cubic Mg3ZnO (space group Pm-3m) / HSE06 / lowest zone-centre optic mode frequency (negative when imaginary) 146.3 1/cm